Computed values

Formula & System & Theory & Remark & Result \\
\hline
the gas-phase ligand exchange TiBr4 + SiH2I2 → TiBr3I + SiH2BrI & - & transition-state theory with Eckart tunneling on ωB97M-V//ωB97X-D3(BJ) & not checked against measurements & decadic logarithm of the fraction of reactive collisions in the infinite-pressure limit at 100 °C -20.4; decadic logarithm of the fraction of reactive collisions in the infinite-pressure limit at 200 °C -17.2; decadic logarithm of the fraction of reactive collisions in the infinite-pressure limit at 300 °C -15.2; decadic logarithm of the fraction of reactive collisions in the infinite-pressure limit at 400 °C -13.7 \\
amorphous form of InGaZnO$_4$ & Zn atom (bonded to 4 O; 2.44 Å from the defect) at interstitial H (charge -1; as a hydroxyl; nearest metals Zn at 2.3 Å, In at 2.4 Å, Zn at 2.4 Å, Zn at 2.5 Å and Zn at 2.8 Å) & DFT (r2SCAN) & such values missed their lab check; a learned potential made the glass; it may ionize in a larger cell; metals trap two of the electrons, and in HSE06 such forms are almost never as stable as charge +1; includes a lasting rearrangement of the glass & electric quadrupole interaction constant C_Q(⁶⁷Zn) 23.3 MHz; quadrupolar asymmetry 0.47 \\
BI$_3$ on Mo(321) & - & detailed balance with unit sticking on RPBE//rev-vdW-DF2 & the same calculation in rev-vdW-DF2 missed its lab check on binding energies; an adsorbate has partly split; some starts fell apart, so it may be short-lived & log₁₀ of the desorption rate coefficient in s⁻¹ at 200 °C 8.6; log₁₀ of the desorption rate coefficient in s⁻¹ at 300 °C 9.8; log₁₀ of the desorption rate coefficient in s⁻¹ at 400 °C 10.7 \\
hexafluoroacetylacetone (enol) adsorbed on bare TiN(100) & adsorbed without dissociation, 0.86/nm² & r²SCAN+rVV10 & at best metastable, as a reacted form is lower in r2SCAN+rVV10 & shortest bond from adsorbate C to surface Ti 2.33 Å; shortest bond from adsorbate O to surface Ti 2.01 Å; maximum change in C–O bond length upon adsorption 0.163 Å; largest Δr(C–C) upon adsorption 0.101 Å; maximum change in O–H bond length upon adsorption -0.033 Å \\